Simulation summary

## indium gallium zinc oxide (ZnInGaO<sub>4</sub>) (R3m), Ag on the Zn site, ordered model, charge +1, no free-carrier scattering, averaged over directions
PBEsol (partly with r²SCAN force constants) + T-matrix and Boltzmann transport results
remark: the same calculation in r2SCAN missed its lab check on dopants that give free carriers; the defect's scattering is probably a little low; the real, disordered material conducts heat much less well
threshold defect concentration (lowering the lattice thermal conductivity at 300 K by 10%): 2.6e+19 cm⁻³
threshold defect concentration (lowering the lattice thermal conductivity at 300 K by 50%): 7.4e+20 cm⁻³

## α-cristobalite SiO2(101) with 4.9 single silanols per nm², band of the bend of OH bonded to Hf and Si (one mode per cell) at the reacting site after the step O-HfBr3* + H2S → O-HfBr2(SH)* + HBr (earlier: HfBr4 binds at O-H and loses Br as HBr), 1.6 nm² cell
r²SCAN+rVV10 results
remark: such values missed their lab check in r2SCAN+rVV10; the product may have lower forms
harmonic wavenumber: 1098 cm-1

## amorphous In-Ga oxide (In:Ga = 1:1), O atom (bonded to 1 In and 2 Ga; to 2 In and 2 Ga without the defect; 2.54 Å from the defect) at an O vacancy holding two H (charge 0; as two H on metals; the missing O was bonded to 3 In and 1 Ga; nearest metals In at 1.9 Å, In at 2.1 Å, Ga at 2.4 Å, In at 2.5 Å and In at 3.9 Å)
LAK on r²SCAN geometries results
remark: such values missed their lab check; a learned potential made the glass
quadrupole coupling C_Q of ¹⁷O: -3.90 MHz

## rutile titanium dioxide (P4<sub>2</sub>/mnm), pair made of Ga on the Ti site and a H interstitial, charge -1, spin 1/2, about C1 symmetry, nucleus: O with 3 Ti at 1.88 to 2.04 Å, 2.04 Å from the atom with the most spin
DD-PBE0 on HSE06 geometries results
isotropic ¹⁷O hyperfine coupling a: 5.03 MHz
axial ¹⁷O hyperfine coupling b (A∥ = a + 2b): -2.24 MHz
quadrupole coupling eQVzz/h of ¹⁷O: 1.28 MHz
net spin on the atom (in its Voronoi cell): 0.013 electrons

## monoclinic HfO2 (P21/c), S on O's site next to interstitial F, charge 0, spin 1/2, on the O site with 3 Hf at a mean 2.08 Å, about C1 symmetry, nucleus: F with 3 Hf at 2.24 to 2.52 Å, 4 O at 2.38 to 2.55 Å and 1 S at 2.54 Å, part of the defect, 2.54 Å from the atom with the most spin
r²SCAN on HSE06 geometries results
remark: this charge is never the stable one; in a test radical the isotropic part was over 25% off the all-electron value
isotropic ¹⁹F hyperfine coupling a: 28.5 MHz
axial ¹⁹F hyperfine coupling b (A∥ = a + 2b): 26.1 MHz

## gaseous GaCl2(hmds), name: (bis(trimethylsilyl)amido)dichlorogallium
binary-encounter-Bethe (BEB) theory on G0W0 levels//ωB97X-D3(BJ) results
remark: not checked against measurements
electron energy at the peak of the ionization cross section: 70 eV

## Pr-doped monoclinic Hf<sub>0.5</sub>Zr<sub>0.5</sub>O<sub>2</sub> (P21/c) with Pr on 18.8% of cation sites and charge-compensating vacancies on 4.69% of O sites, stress-free, one quasi-random Hf13Zr13Pr6O61 cell
r2SCAN meta-GGA results
remark: not checked against measurements; the monoclinic phase is strongly distorted
shortest edge of the pseudocubic cell: 5.242 Å
middle edge of the pseudocubic cell: 5.270 Å
longest edge of the pseudocubic cell: 5.396 Å

## the reaction MoCl4* → MoCl3* + Cl* on Si-terminated Mo3Si(110) precovered with 7.4 CH3 per nm², 1.35 nm² cell
rev-vdW-DF2 results
remark: this method missed its lab check on clean surfaces' barriers; the layer has a lower arrangement that the search missed; the layer rearranges into a higher form than its reference, and a lower one may exist; it binds differently on the clean surface
energy of the transition state less that on the clean surface, both relative to the gas: 3.82 eV

## tungsten (W) (Pm-3n), Fe interstitial
RPBE on r²SCAN geometries results
remark: not checked against measurements
solution energy (against bulk Fe): 4.62 eV

## initially bare Si(100), with buckled dimers (p(2×2)), after adding 13.5 F per nm², one impact of a neutral 35 eV Ar atom, incident along the normal, aimed at a point 0.1 Å from the highest Si atom, on a line that passes 1.30 Å from F 0.8 Å above the top and 1.50 Å from F 0.6 Å above the top, slab at 0 K, at the moment of the greatest force on the projectile
r2SCAN meta-GGA results
remark: not checked against measurements; one trajectory, not a mean
potential energy (relative to the slab at rest and the projectile far away): 18.11 eV

## ordered Hf<sub>0.5</sub>Zr<sub>0.5</sub>O<sub>2</sub> (Cmmm), K on the Hf site
HSE06 hybrid DFT results
remark: this charge state isn't settled
distance from the K atom to its nearest neighbour, O (charge +1): 2.37 Å
displacement of the K atom from the lattice site (charge +1): 0.47 Å
distance from the K atom to its nearest neighbour, O (charge -3): 2.32 Å
displacement of the K atom from the lattice site (charge -3): 0.04 Å

## C (Fd-3m), Ge on C's site next to a vacancy of C, charge +1, spin 1/2, about C2h symmetry, nucleus: C with 3 C at 1.51 to 1.52 Å and 1 Ge at 2.04 Å, 2.76 Å from the atom with the most spin, mean of 4 alike
HSE06 hybrid DFT results
isotropic ¹³C hyperfine coupling a: 25.4 MHz
axial ¹³C hyperfine coupling b (A∥ = a + 2b): 8.87 MHz
net spin on the atom (in its Voronoi cell): 0.073 electrons
net s spin on the atom (in its PAW sphere): 0.005 electrons
net p spin on the atom (in its PAW sphere): 0.047 electrons

## 4H-SiC (P63mc), O on C's site next to Sc on Si's site, 4H polytype, charge 0, spin 1/2, on the hexagonal site of C and the quasi-cubic site of Si, about C1 symmetry, nucleus: O with 2 Si at 1.73 Å and 1 Sc at 2.05 Å, part of the defect, 2.54 Å from the atom with the most spin
HSE06 hybrid DFT results
principal ¹⁷O hyperfine value (smallest in size): -94.2 MHz
principal ¹⁷O hyperfine value (middle in size): -94.9 MHz
principal ¹⁷O hyperfine value (largest in size): -128 MHz
core-polarization part of the isotropic ¹⁷O hyperfine coupling: 7.50 MHz

## NbAs (I41md), free-standing 0.69 nm thick (100) film, 4 atomic layers, with 2.4 F atoms/nm² adsorbed in an ordered layer on the top face, 300 K, current along [010], by projection on atomic spheres
r2SCAN meta-GGA results
remark: a slightly lower magnetic state may exist
share of the ballistic conductance (on the adsorbed F): 0.5 %
share of the ballistic conductance (layer 1 from the top, Nb/As): 21.2 %
share of the ballistic conductance (layer 2 from the top, Nb/As): 21.9 %
share of the ballistic conductance (layer 3 from the top, Nb/As): 23.6 %
share of the ballistic conductance (layer 4 from the top, Nb/As): 32.8 %

## amorphous gallium zinc oxide with an atomic Ga:Zn ratio of 5:1, O atom (bonded to 3 Ga at 1.86 to 2.12 Å), defect-free, quenched sample 8
HSE06 on r²SCAN geometries results
remark: such values missed their lab check; a learned potential made the glass
quadrupole coupling C_Q of ¹⁷O: 6.15 MHz

## amorphous Si<sub>40</sub>O<sub>40</sub>N<sub>18</sub>C<sub>10</sub>H<sub>14</sub> cell representing SiOCN with 11 at.% H, reaction Si-C + HBr → Si-Br + H-C of one molecule with one Si-C bond, at one 1.86 Å bond picked as typical, with the attacked Si bonded to 2 O, 1 N and 1 C, and the leaving C to 2 H and 2 Si at angles of 109°, 110° and 112° to the bond, in the product
r²SCAN+rVV10 results
remark: the glass is a bond-switching model
distance from the attacked Si to the leaving C: 3.21 Å
distance from the attacked Si to the molecule's Br: 2.19 Å
distance from the molecule's Br to the transferred H: 4.85 Å
distance from the leaving C to the transferred H: 1.09 Å

## rutile germanium dioxide, Au on the Ge site, net spin 1 μB at charge 0 and 2 μB at charge -1
HSE06 hybrid DFT results
remark: such energies were too low in their lab check
vertical photoionization energy (electron release from charge -1): 2.23 eV
vertical emission energy if radiative (hole capture at charge -1): 1.54 eV

## amorphous multicomponent oxide with In, Ga and Zn cations in a mole ratio of 1:1:4, O atom (neighbours Zn at 1.94 Å (which has 4 O), Zn at 2.02 Å (4 O), Zn at 2.13 Å (3 O), In at 2.15 Å (5 O); 2.59 Å from the defect) at an O vacancy (charge 0; the missing O was bonded to 1 In and 3 Zn; nearest metals Zn at 1.5 Å, Zn at 1.6 Å, Zn at 1.6 Å, In at 2.4 Å and Zn at 3.6 Å)
LAK on r²SCAN geometries results
remark: such values missed their lab check; a learned potential made the glass; the sign means little, as η is near 1
quadrupole coupling C_Q of ¹⁷O: -2.20 MHz
field-gradient asymmetry η: 0.70

## clean Ta(110), C atom (in C6H18N3Ti; bonded to 3 H and N; C-N 1.44 Å) of the adsorbed product of the step Ti(NMe2)4 → Ti(NMe2)3* + NMe2*, coverage 0.81 per nm²
r²SCAN+rVV10 results
remark: the product may have lower forms
shortest bond length C-H: 1.09 Å
longest bond length C-H: 1.10 Å
height above the adsorbate-free surface's top heavy atom: 4.0 Å

## I-covered Ge(100) at 6.3 I atoms/nm², starting from the clean p(2×2) buckled-dimer surface, reaction 1/2 I2(g) → I(surface), 1.28 nm² cell
HSE06//r²SCAN+rVV10 results
remark: r2SCAN+rVV10 missed its lab check on metals
mean reaction energy (from zero up to this coverage): -1.33 eV
mean reaction energy (from 4.7 per nm² up to this coverage): -1.11 eV

## aq. reaction producing Sn(OH)<sub>3</sub>(NH<sub>2</sub>) + SnF<sub>3</sub>(OH) from H<sub>2</sub>O + Sn(OH)<sub>3</sub>(NHSnF<sub>3</sub>), undissociated molecules at 1 mol/L in pure water, no explicit solvent
PBE0-D3(BJ)/SMD//B3LYP-D4 results
remark: checked against only a few measurements
Gibbs energy of reaction at 25 °C: -6.3 kJ/mol

## HCHO(ads) → HCO(ads) + H(ads) on Mo(110) at a Br precoverage of 6.2 nm⁻², 1.12 nm² cell
r²SCAN+rVV10//rev-vdW-DF2 results
remark: not checked against measurements
reaction energy (each species adsorbed separately): -0.83 eV

## gas-phase reaction Al(CH<sub>3</sub>O)(CH<sub>3</sub>)Cl + CH<sub>3</sub>OH → Al(CH<sub>3</sub>O)<sub>2</sub>Cl + CH<sub>4</sub>
r²SCAN-D4//ωB97X-D3(BJ) results
reaction enthalpy at 298 K: -125.5 kJ/mol

## gaseous MoMe6, name: hexamethylmolybdenum
CCSD(T)//ωB97X-D3(BJ) results
remark: not checked against measurements
vertical ionization energy: 8.72 eV
adiabatic ionization energy (the cation is in loosely held pieces): 5.78 eV

## anatase TiO<sub>2</sub> co-doped with 1 Al and 1 V on Ti sites per 16 formula units, lowest arrangement found, stress-free
DFT-LDA results
remark: the same calculation in r2SCAN+rVV10 missed its lab check; these methods wrongly put other TiO2 phases below rutile
energy relative to the rutile phase: -11.7 meV per formula unit

## amorphous gallium zinc oxide with an atomic Ga:Zn ratio of 1:1, O atom (neighbours Zn at 1.90 Å (which has 5 O), Zn at 1.94 Å (4 O), Zn at 1.95 Å (4 O)), defect-free, quenched sample 5, 1 eV broadening, energy scale calibrated to ZnO's measured peak
r²SCAN with half a core hole results
remark: not checked against measurements; a learned potential made the glass
peak cross-section of the O K-edge absorption (1st of 3 peaks): 1.28 Mb
peak cross-section of the O K-edge absorption (2nd of 3 peaks): 0.62 Mb
peak cross-section of the O K-edge absorption (3rd of 3 peaks): 0.50 Mb

## GaSb (F-43m) with C on 6.25% of the Sb sites (1.1×10²¹ cm⁻³), periodic array of neutral dopants, at the undoped r2SCAN+rVV10 lattice, no spin-orbit coupling
HSE06 on r²SCAN geometries results
remark: not checked against measurements
Fermi level below the valence band edge (undoped host with as many holes in jellium): 0.388 eV

## (0001)-cut slab of B4 (wurtzite, P63mc) ZnO with 6 cationic layers and vacuum on both sides, 2×2 cell, with 3 × (OH⁻ added on the positive face and H⁺ added on the negative face) per 36 Å² cell
r²SCAN+rVV10 results
remark: not checked against measurements
polar displacement in the film's middle as a share of the bulk's (along the bulk's direction): 115 %
polar displacement of the cations relative to the anions in the film's middle (in-plane magnitude): 0.000 Å
polar displacement of the cations relative to the anions in the film's middle (toward the positive face): 0.718 Å

## alpha-tin monoxide (P4/nmm), O monovacancy, net spin 0 μB at charge +2 and 1 μB at charge +1
r2SCAN meta-GGA results
remark: one charge is never the lowest (negative U)
mass-weighted displacement ΔQ between the charge states (+2/+1): 4.24 amu^½ Å
largest displacement of an atom between the charge states (+2/+1): 0.22 Å

## bixbyite yttrium oxide, Cl on the O site, net spin 0 μB at charge +1 and 1 μB at charge 0
r2SCAN meta-GGA results
remark: the host also self-traps holes; such energies were too low in their lab check
vertical emission energy if radiative (hole capture at charge 0): 2.85 eV

## cubic Sc2O3 (Ia-3), Nb on Sc's site, on the 8a site with 6 O neighbours at a mean 2.12 Å
DD-RSH-CAM results
zero phonon line (hole capture at charge +1): 4.24 eV
relaxation energy (hole capture at charge +1): 1.11 eV
mean phonon energy (hole capture at charge +1): 78 meV
lower bound on the Huang Rhys factor (hole capture at charge +1): 14.2
classical barrier to nonradiative capture (hole capture at charge +1): 2.22 eV
emission peak if radiative (hole capture at charge +1): 3.13 eV

## S-decorated V_O near the interface between Al<sub>2</sub>O<sub>3</sub> and GaN(0001), 0.8 Å into the amorphous Al2O3 from interface 1, the Ga face, (0001), of GaN against Al2O3
r2SCAN meta-GGA results
remark: one site in one model; a lower structure may be missing; not checked against measurements
binding energy (positive if bound) relative to a free S atom (Fermi level at mid-gap of GaN): 4.15 eV